Simulation summary

MgInBr3 (010) (space group Pnma), 3.9-Å-thick slab / HSE06 / electron affinity (EA) 2.4 eV
SrBeSbH (11-20) (space group P3m1), 4.2-Å-thick slab / HISS+SOC / electron affinity (EA) 2.6 eV